DFT results

With r²SCAN+rVV10, we obtain for SiH2/Si(100)-p(2×2), clean surface with buckled dimers (molecularly adsorbed at 0.85 per nm²) (remark: this method missed its lab check) an adsorption energy (negative if bound) of -3.75 eV.

With DFT-LDA, we obtain for (Ca, Ti)-codoped w-AlN with Ca on 16.7% and Ti on 16.7% of cation sites ((0001) growth plane, -2% biaxial strain, one quasi-random Al32Ca8Ti8N48 simulation cell, free of domain walls) (remark: not checked against measurements) an elastic constant C11 of 300 GPa, an elastic constant C12 of 152 GPa, an elastic constant C13 of 128 GPa, an elastic constant C33 of 274 GPa and an elastic constant C44 of 71 GPa.

Calculations on the gas-phase dissociation ZnCl2(NHMe2)⁺ (in loosely held pieces) → ZnCl2 + HNMe2⁺ with ωB97M-V//ωB97X-D3(BJ) (remark: not checked against measurements) yield a dissociation energy at 0 K of 0.35 eV.

Calculations on the gas-phase dissociative electron attachment e⁻ + AsHF2 → AsHF⁻ + F with ωB97M-V//ωB97X-D3(BJ) (remark: not checked against measurements) yield a thermochemical threshold energy at 0 K of 3.40 eV.

With r²SCAN ΔSCF on r²SCAN+rVV10 geometries, we obtain for an O atom (in CH2O; bonded to C, and to Si of the surface) of reacted HCHO (inserted into a surface Si-O bond) on amorphous SiO2 with 4.1 OH per nm² (coverage 0.69 per nm²) (remark: not checked against measurements; one small patch, and a learned potential made the glass; the surface is metastable, as it has a lower form; other products may be lower) a core-level O 1s binding-energy shift (relative to O bonded to C in gaseous HCHO) of -0.97 eV, an initial-state part of the O 1s shift (relative to O bonded to C in gaseous HCHO) of 0.62 eV and a final-state (screening) part of the O 1s shift (relative to O bonded to C in gaseous HCHO) of -1.59 eV.

Calculations on RhCl2⁺ formation from gas-phase RhFCl2 (e⁻ + RhFCl2 → RhCl2⁺ + F + 2e⁻) with r²SCAN-D4//ωB97X-D3(BJ) (remark: not checked against measurements; a ground state's spin is unsure) yield a thermochemical threshold energy at 0 K of 13.02 eV.

Calculations on Si in an interstitial position in ceria (CeO2) (Fm-3m) with HSE06 hybrid DFT (remark: a lower state may be missing; this method missed its lab check on levels) yield an emission width at 300 K (hole capture at charge +3) of 0.64 eV.

With ωB97X-D3(BJ), we obtain for the protonolysis reaction SiCl(CH3)3(g) + HCl(g) → SiCl2(CH3)2(g) + CH4(g) a Si-C distance (reacting bond in the first reactant) of 1.86 Å, a Si-C Mayer bond order (reacting bond in the first reactant) of 1.15, a Hirshfeld charge on the Si in the first reactant of 0.39 e, a H-Cl distance (reacting bond in the second reactant) of 1.28 Å and a H-Cl Mayer bond order (reacting bond in the second reactant) of 0.99.

Calculations on a Ga atom (bonded to 4 O; 3.91 Å from the defect) at an O vacancy holding one H (charge +1; as H on metal; the missing O was bonded to 1 In, 1 Ga and 2 Zn; nearest metals Ga at 1.7 Å, In at 2.2 Å, Zn at 2.9 Å, Zn at 3.0 Å and Zn at 3.0 Å) in amorphous In-Ga-Zn-O (In:Ga:Zn = 3:1:2) with r2SCAN meta-GGA (remark: such values missed their lab check; a learned potential made the glass; includes a lasting rearrangement of the glass) yield a quadrupole coupling C_Q of ⁷¹Ga of 15.9 MHz and a field-gradient asymmetry η of 0.42.

Calculations on a C atom (in C4H4S; bonded to H and C, and to 3 Ru of the surface) of reacted thiophene (rearranged) on adsorbate-free Ru(0001) (coverage = 0.99/nm2) with r²SCAN on r²SCAN+rVV10 geometries (remark: other products may be lower) yield a Bader charge of C (ground state) of -0.41 e, a Bader charge of C (with the core hole, counting its charge) of -1.12 e and an adsorbate's gain of Bader electrons with the core hole (which overstates the charge transfer) of 1.02.

Calculations on the Cl-loss channel forming MoF5⁻ in DEA to gaseous MoF5Cl with B2GP-PLYP-D3(BJ)//ωB97X-D3(BJ) (remark: not checked against measurements) yield a thermochemical threshold energy at 0 K of -1.09 eV.

Calculations on the reaction O-H* + AlMe3 → O-AlMe2* + CH4 (first ligand exchange) on hydroxylated monoclinic HfO2(001), with 7.6 bridging OH per nm² (1.06 nm² cell) with RPBE//r²SCAN+rVV10 (remark: r2SCAN+rVV10 missed its lab check on barriers) yield an activation barrier (from the adsorbed state) of 0.29 eV, a transition-state energy (relative to the separated reactants) of 0.04 eV and a reverse barrier (from the adsorbed products) of 1.75 eV.